Computed values

formula & space group & case & method & bulk modulus B [GPa] & measured \\
\hline
ordered Sn$_{0.5}$Ge$_{1.5}$SiN$_{4}$ & #6 & - & MACE-MPA-0 (machine-learned potential) & 169 & - \\
Ga$_{3}$P$_{2}$Sb & #119 & - & RPBE & 60 & - \\
AgBr & #225 & on the lattice of AgCl & PET-OMAD-S (machine-learned potential) & 92 & unstrained AgBr (rock salt, Fm-3m): bulk modulus = 40.6 GPa (single crystal, from stiffness constants) \\
rock-salt KBr & - & - & r²SCAN & 16 & bulk modulus = 14.8 GPa (NaCl structure, 298 K, adiabatic) \\
MgSnN$_{2}$ & #156 & - & SevenNet-l3i5 (machine-learned potential) & 106 & - \\
HfZrCl4F4 & P2 & - & LDA & 27 & - \\
Hf4Ti2SiGeO16 & P-4m2 & - & MACE-MPA-0+D3(BJ) (machine-learned potential) & 213 & - \\
AgPO$_{3}$ & #227 & - & GGA-PBE & 198 & - \\
ordered AlTe$_{0.25}$Se$_{0.25}$S$_{0.5}$ & #156 & - & r²SCAN+D3(BJ) & 31 & - \\
fluorite-type MgF$_{2}$ & - & - & GGA-PBEsol & 114 & MgF2 (P42/mnm): bulk modulus = 99.1 GPa \\
Fe & #225 & - & GGA-PBEsol & 300 & Fe (Im-3m): bulk modulus = 160 GPa (approximate) \\
CuAu-ordered InGaP2 & P-4m2 & - & GGA-PBEsol & 75 & - \\
ordered PdGe$_{0.5}$Si$_{0.5}$ & #31 & - & SevenNet-l3i5 (machine-learned potential) & 136 & - \\
rutile SnO2 & P42/mnm & - & CHGNet 0.3.0 (machine-learned potential) & 148 & bulk modulus = 212.3 GPa (rutile) \\
ordered Cd$_{2}$FeSe$_{1.5}$Te$_{1.5}$ & #6 & - & SevenNet-l3i5 (machine-learned potential) & 44 & - \\
Pd$_{3}$ZnO$_{4}$ & #223 & - & SevenNet-0 (machine-learned potential) & 163 & - \\